Computed values

NiSi3P4 (I-42m), at 300 K by r²SCAN -> phonon frequency at 50% of cumulative κ_lat (grain size 100 nm) 122 cm^-1, phonon frequency at 90% of cumulative κ_lat (grain size 100 nm) 228 cm^-1
ScAlIrO6 (P-31c), for T = 600 K by r²SCAN -> phonon frequency at 50% of cumulative κ_lat (grain size 100 nm) 89 cm^-1, phonon frequency at 90% of cumulative κ_lat (grain size 100 nm) 251 cm^-1
BaGdAgS3 (Cmcm), for T = 300 K by r²SCAN+rVV10 -> phonon frequency at 50% of cumulative κ_lat (grain size 100 nm) 55 cm^-1, phonon frequency at 90% of cumulative κ_lat (grain size 100 nm) 118 cm^-1
CaMn(BO3)2 (R-3), for T = 300 K by r²SCAN+U -> phonon frequency at 50% of cumulative κ_lat (grain size 100 nm) 126 cm^-1, phonon frequency at 90% of cumulative κ_lat (grain size 100 nm) 284 cm^-1
ErAsSe (Pnma), for T = 600 K by r²SCAN -> phonon frequency at 50% of cumulative κ_lat (grain size 100 nm) 83 cm^-1, phonon frequency at 90% of cumulative κ_lat (grain size 100 nm) 149 cm^-1
LiCrS2 (P-3m1), for T = 300 K by r²SCAN -> phonon frequency at 50% of cumulative κ_lat (grain size 100 nm) 141 cm^-1, phonon frequency at 90% of cumulative κ_lat (grain size 100 nm) 249 cm^-1
CuCo3(PO4)4 (Pm), for T = 300 K by r²SCAN+U -> phonon frequency at 50% of cumulative κ_lat (grain size 100 nm) 79 cm^-1, phonon frequency at 90% of cumulative κ_lat (grain size 100 nm) 215 cm^-1
CaMgO2 (Pmmn), for T = 300 K by r²SCAN -> phonon frequency at 50% of cumulative κ_lat (grain size 100 nm) 207 cm^-1, phonon frequency at 90% of cumulative κ_lat (grain size 100 nm) 407 cm^-1
Cu3TaSe2S2 (Cmm2), at 600 K by r²SCAN -> phonon frequency at 50% of cumulative κ_lat (grain size 100 nm) 44 cm^-1, phonon frequency at 90% of cumulative κ_lat (grain size 100 nm) 70 cm^-1
I-Cu2MoS4 (I-42m), for T = 600 K by r²SCAN+rVV10 -> phonon frequency at 50% of cumulative κ_lat (grain size 100 nm) 63 cm^-1, phonon frequency at 90% of cumulative κ_lat (grain size 100 nm) 129 cm^-1
ordered Mg0.5Zn0.5Te (I-42d), for T = 300 K by r²SCAN+rVV10 -> phonon frequency at 50% of cumulative κ_lat (grain size 100 nm) 42 cm^-1, phonon frequency at 90% of cumulative κ_lat (grain size 100 nm) 88 cm^-1
X1-Lu2SiO5, for T = 600 K by r²SCAN -> phonon frequency at 50% of cumulative κ_lat (grain size 100 nm) 58 cm^-1, phonon frequency at 90% of cumulative κ_lat (grain size 100 nm) 362 cm^-1
half-Heusler VRuSb (F-43m), for T = 600 K by r²SCAN -> phonon frequency at 50% of cumulative κ_lat (grain size 100 nm) 86 cm^-1, phonon frequency at 90% of cumulative κ_lat (grain size 100 nm) 210 cm^-1
ordered Sr0.25Ca0.75Se (P4/mmm), for T = 300 K by r²SCAN+rVV10 -> phonon frequency at 50% of cumulative κ_lat (grain size 100 nm) 90 cm^-1, phonon frequency at 90% of cumulative κ_lat (grain size 100 nm) 136 cm^-1
Zn2Mn3O8 (C2/m), for T = 600 K by r²SCAN+U -> phonon frequency at 50% of cumulative κ_lat (grain size 100 nm) 87 cm^-1, phonon frequency at 90% of cumulative κ_lat (grain size 100 nm) 330 cm^-1
CaAlGeF (P4/nmm), for T = 300 K by r²SCAN -> phonon frequency at 50% of cumulative κ_lat (grain size 100 nm) 106 cm^-1, phonon frequency at 90% of cumulative κ_lat (grain size 100 nm) 278 cm^-1